Simulation summary

- Y2TiMoCSi2 [P1]: PBEsol formation energy per atom -0.7 eV per atom
- intermetallic Ta2Rh2In [I4/mmm]: r2SCAN formation energy per atom -0.5 eV per atom
- ZrPt2SSe5 [P3m1]: HSE06 (remark: doubtful: it includes the strain energy of another functional's geometry) formation energy per atom -0.8 eV per atom
- intermetallic Mg2Pt9Au [P4/mmm]: r2SCAN+SOC formation energy per atom -0.4 eV per atom
- BaPbHgO2Cl2 [Cm]: vdW-DF-C09 formation energy per atom -1.8 eV per atom
- LuC2 (lutetium carbide) [C2/m]: PBEsol formation energy per atom -0.3 eV per atom [expt.: LuC2 (I4/mmm): formation enthalpy -117 kJ/mol (298 K)]
- Hf2FeSi (hafnium iron silicide) [Amm2]: PBEsol formation energy per atom -0.6 eV per atom
- Mo4TiSSe9 [P3m1]: r2SCAN+rVV10 formation energy per atom -0.7 eV per atom